extra Ag atom in porous OSG (SiCOH) with CH3:Si = 2:3, q = 0, mean over supercells by DFT (r2SCAN) (remark: the glass is a bond-switching model) → Bader charge of Ag in the initial state of the migration 0.07 e, M_tot (initial state of migration) 1 Bohr magnetons, first-neighbor distance of Ag at the starting point of the migration path 2.90 Å, E_strain of the glass (initial state of migration) 0.01 eV